Calculated properties

Ba6Sn2NS (#225); r²SCAN+rVV10; volume-normalized absorption cross section of a small nanosphere in water (400–700 nm) 15 μm²/μm³; volume-normalized absorption cross section of a small nanosphere in water (700–1350 nm) 3.5 μm²/μm³
Ca2MgAu4Al3 (P-4m2); r2SCAN; volume-normalized absorption cross section of a small nanosphere in water (400–700 nm) 26 μm²/μm³; volume-normalized absorption cross section of a small nanosphere in water (700–1350 nm) 3.5 μm²/μm³
Mg2Ag9In (#123); r2SCAN; volume-normalized absorption cross section of a small nanosphere in water (400–700 nm) 25 μm²/μm³; volume-normalized absorption cross section of a small nanosphere in water (700–1350 nm) 0.73 μm²/μm³
La4Mg3Ni2 (#10); r2SCAN; volume-normalized absorption cross section of a small nanosphere in water (400–700 nm) 22 μm²/μm³; volume-normalized absorption cross section of a small nanosphere in water (700–1350 nm) 5.6 μm²/μm³
Mg3CuZn8 (R3m); r2SCAN; volume-normalized absorption cross section of a small nanosphere in water (400–700 nm) 6.9 μm²/μm³; volume-normalized absorption cross section of a small nanosphere in water (700–1350 nm) 2.7 μm²/μm³
Pt3Au2In8 (#65); r2SCAN; volume-normalized absorption cross section of a small nanosphere in water (400–700 nm) 16 μm²/μm³; volume-normalized absorption cross section of a small nanosphere in water (700–1350 nm) 4.1 μm²/μm³
Sc6MnIn2 (#189); r2SCAN; volume-normalized absorption cross section of a small nanosphere in water (400–700 nm) 19 μm²/μm³; volume-normalized absorption cross section of a small nanosphere in water (700–1350 nm) 7.1 μm²/μm³
Mo2Zn2Al7 (#12); r2SCAN; volume-normalized absorption cross section of a small nanosphere in water (400–700 nm) 7.8 μm²/μm³; volume-normalized absorption cross section of a small nanosphere in water (700–1350 nm) 4.4 μm²/μm³
Sc4Al3Ge (#25); r2SCAN; volume-normalized absorption cross section of a small nanosphere in water (400–700 nm) 20 μm²/μm³; volume-normalized absorption cross section of a small nanosphere in water (700–1350 nm) 7.7 μm²/μm³
Ba2LaIn3 (Cmmm); r2SCAN; volume-normalized absorption cross section of a small nanosphere in water (400–700 nm) 26 μm²/μm³; volume-normalized absorption cross section of a small nanosphere in water (700–1350 nm) 5.3 μm²/μm³
HfCo2Ir (#123); r2SCAN; volume-normalized absorption cross section of a small nanosphere in water (400–700 nm) 8.4 μm²/μm³; volume-normalized absorption cross section of a small nanosphere in water (700–1350 nm) 3.5 μm²/μm³
Sc2SnTe (#141); r²SCAN+rVV10; volume-normalized absorption cross section of a small nanosphere in water (400–700 nm) 15 μm²/μm³; volume-normalized absorption cross section of a small nanosphere in water (700–1350 nm) 5.8 μm²/μm³
CaY2MgO (P4/mmm); r2SCAN; volume-normalized absorption cross section of a small nanosphere in water (400–700 nm) 22 μm²/μm³; volume-normalized absorption cross section of a small nanosphere in water (700–1350 nm) 7.8 μm²/μm³
LaNiAl6 (#123); r2SCAN; volume-normalized absorption cross section of a small nanosphere in water (400–700 nm) 11 μm²/μm³; volume-normalized absorption cross section of a small nanosphere in water (700–1350 nm) 4.7 μm²/μm³
Sc5CN4 (#87); r2SCAN; volume-normalized absorption cross section of a small nanosphere in water (400–700 nm) 18 μm²/μm³; volume-normalized absorption cross section of a small nanosphere in water (700–1350 nm) 10 μm²/μm³
VMo5 (#65); r2SCAN; volume-normalized absorption cross section of a small nanosphere in water (400–700 nm) 9.5 μm²/μm³; volume-normalized absorption cross section of a small nanosphere in water (700–1350 nm) 3.8 μm²/μm³
La4AgZn (#123); r2SCAN; volume-normalized absorption cross section of a small nanosphere in water (400–700 nm) 19 μm²/μm³; volume-normalized absorption cross section of a small nanosphere in water (700–1350 nm) 4.9 μm²/μm³
Sc2PdAl3 (#194); r2SCAN; volume-normalized absorption cross section of a small nanosphere in water (400–700 nm) 19 μm²/μm³; volume-normalized absorption cross section of a small nanosphere in water (700–1350 nm) 5.6 μm²/μm³
TiNbCu4 (#71); r2SCAN; volume-normalized absorption cross section of a small nanosphere in water (400–700 nm) 12 μm²/μm³; volume-normalized absorption cross section of a small nanosphere in water (700–1350 nm) 3.0 μm²/μm³
Sc2Ni4Ga3 (#64); r2SCAN; volume-normalized absorption cross section of a small nanosphere in water (400–700 nm) 19 μm²/μm³; volume-normalized absorption cross section of a small nanosphere in water (700–1350 nm) 5.3 μm²/μm³
Y4AlSe2 (#63); r²SCAN+rVV10; volume-normalized absorption cross section of a small nanosphere in water (400–700 nm) 23 μm²/μm³; volume-normalized absorption cross section of a small nanosphere in water (700–1350 nm) 8.4 μm²/μm³
Ca4PtGe3 (#25); r2SCAN; volume-normalized absorption cross section of a small nanosphere in water (400–700 nm) 15 μm²/μm³; volume-normalized absorption cross section of a small nanosphere in water (700–1350 nm) 7.6 μm²/μm³
Y3SnN (#221); r2SCAN; volume-normalized absorption cross section of a small nanosphere in water (400–700 nm) 16 μm²/μm³; volume-normalized absorption cross section of a small nanosphere in water (700–1350 nm) 7.1 μm²/μm³
HfCoSi (#63); r2SCAN; volume-normalized absorption cross section of a small nanosphere in water (400–700 nm) 16 μm²/μm³; volume-normalized absorption cross section of a small nanosphere in water (700–1350 nm) 5.3 μm²/μm³